Simulation summary

## Sc6Sn2SiTe3 (space group C2/m)
PBEsol results
remark: without LO-TO splitting
top zone-centre optical mode: 305 cm-1

## Cd2Pb2S5Sn (space group R3m)
PET-OMat-S+D3(BJ) (machine-learned potential) results
single-crystal elastic constant C44: 33.97 GPa
VRH Poisson's ratio: 0.309
vL (polycrystal): 3.882 km s⁻¹
transverse acoustic velocity vT in polycrystalline form: 2.041 km s⁻¹
Debye temperature derived from elastic moduli: 238.5 K